DFT results

trigonal magnesium mercury zinc selenide (Mg<sub>2</sub>HgZn<sub>5</sub>Se<sub>8</sub>) (space group P3m1, #156), +3% axial strain along [11-20] at fixed cross-section by HSE06 → mean nearest-neighbour (NN) spacing 2.515 Å, shortest Hg–X distance (X in the first shell) 2.643 Å, distance from mercury to the furthest atom in its first coordination sphere 2.658 Å